We ran GGA-PBEsol on Al2 As2 Ga1 P1 (#8) and found that its energy of formation is -0.43 eV per atom.
When Hg1 Mg1 P4 Pb1 Sn1 (#82) is calculated with HISS+SOC, the hole mass (harmonic mean over directions) is 0.204 m_e and the energy of mixing from MgHgSn2P4 and MgHgPb2P4 in the I-4 structure is 0.728 meV/atom.